First-principles data

At the PBEsol level, the (100) surface of NiPt (C2/m) (13.1 Å film) (remark: doubtful: it includes the strain energy of another functional's geometry) shows a surface energy of 2.35 J/m2.

According to SevenNet-l3i5 (machine-learned potential), the (001) surface of beta-SbO2 (C2/c) (9.2 Å thick film) has a surface energy of 0.92 J/m2.